Computed values

Crystal & Symmetry & Case & Method & Result \\
\hline
tetragonal MgPbO₂ & P4mm & at 3 GPa & PBE0@PBE & calculated smallest direct gap 3.584 eV \\
monoclinic zirconium germanate (ZrGeO₄) & P2/c & - & PBEsol & density 5.122 g/cm³; mean distance to the nearest neighbour 1.916 Å; lattice constant a 5.436 Å; lattice constant b 5.464 Å; lattice constant c 5.645 Å; β of the conventional cell 118.2 ° \\